Computed values

formula	space group	functional	formation energy [eV/atom]
HgSnSTe	R3m	SevenNet-l3i5 (machine-learned potential)	-0.19
HgAt$_2$	I-42d, #122	r2SCAN meta-GGA	-0.53
U$_2$NiHgSn$_2$	P-6m2, #187	DFT (PBEsol)	0.01
BaPdPO$_6$	P312, #149	r2SCAN+rVV10	-1.78
Ni$_3$P$_2$	P-4m2, #115	r2SCAN meta-GGA	-0.40
TiCo$_6$Al$_6$	Immm, #71	DFT (PBEsol)	-0.39
Mg2ScWO6	C2/m	DFT (PBEsol)	-2.66
Hf$_2$TiS$_4$Se$_2$	P3m1, #156	PET-MAD-S 1.6+D3(BJ) (machine-learned potential)	-1.65